ilmenite-type MgGeO3 (R-3), temperature: 300, grain: 20, mass of: Mg, mass: 65.4; Boltzmann equation in r²SCAN+rVV10, with Mg's mass set to 65.4; mean lattice thermal conductivity at 300 K by the Boltzmann equation in r2SCAN, with one element's mass changed: 16.57 W/(m K); lattice thermal conductivity in its best direction at 300 K by the Boltzmann equation in r2SCAN, with one element's mass changed: 17.32 W/(m K); lattice thermal conductivity in its worst direction at 300 K by the Boltzmann equation in r2SCAN, with one element's mass changed: 15.06 W/(m K); ratio of the best direction's lattice thermal conductivity to the worst's at 300 K by the Boltzmann equation in r2SCAN, with one element's mass changed: 1.15; mean lattice thermal conductivity with one isotope of each element at 300 K by the Boltzmann equation in r2SCAN, with one element's mass changed: 17.10 W/(m K); mean width of the phonons, as a share of their frequency, at 300 K by the Boltzmann equation in r2SCAN, with one element's mass changed: 1.28 %